fergusonite lutetium orthoniobate by PET-MAD-S 1.6 (machine-learned potential) → volume 11.8 Å³/atom
trigonal barium silicide, -2.4% uniaxial strain along [11-20] by r2SCAN meta-GGA → mean transverse strain 0.652 %
Mg2SiS4 (I-42m) by r2SCAN+SOC → computed band gap 4.13 eV
titanium disulphide (TiS2) (P6_3mc), +1.6% biaxial strain in the (0001) plane by HSE06+D3(BJ) → computed smallest direct gap 1.107 eV, energy relative to the unstrained cell 6.074 meV/atom, mean in-plane stress, positive in tension 3.090 GPa
Ba2SrSnO (P4/mmm) by vdW-DF-cx → lowest optical phonon at the zone centre (negative if imaginary) 51.75 cm⁻¹
Co2CuAl5 (Pm) by optB88-vdW (remark: doubtful: it includes the strain energy of another functional's geometry) → formation energy -0.27 eV/atom
Zr5V (C2/m) by r2SCAN meta-GGA → volume 21.5 Å³/atom
Zr2Ti2C3 (R-3m) by r2SCAN meta-GGA → formation energy -0.90 eV/atom
Ba2PdAuP2 (P-6m2), at 4 GPa by rev-vdW-DF2 → computed band gap 0.00 eV
ZrP2O6F2 (P-3m1) by SevenNet-0+D3(BJ) (machine-learned potential) → formation energy -2.75 eV/atom
RbLiZnF6 (P312), -0.75% uniaxial strain along [0001] by DFT (PBEsol) (remark: doubtful: the average over energy may be far from the value at the Fermi level itself, and can even change the other way) → density of states within about 0.2 eV of the Fermi level 1.246 states/eV per atom
Hg2InAlCl4 (Cm) by r2SCAN meta-GGA → volume 31.7 Å³/atom